wurtzite GaN (P63mc), Fe on Ga's site next to O on N's site, charge 0, spin 2, about Cs symmetry, nucleus: Ga with 4 N at 1.92 to 1.96 Å, 3.12 Å from the atom with the most spin, mean of 2 alike; DD-PBE0 on HSE06 geometries; quadrupole coupling eQVzz/h of ⁶⁹Ga: -5.59 MHz; net spin on the atom (in its Voronoi cell): 0.008 electrons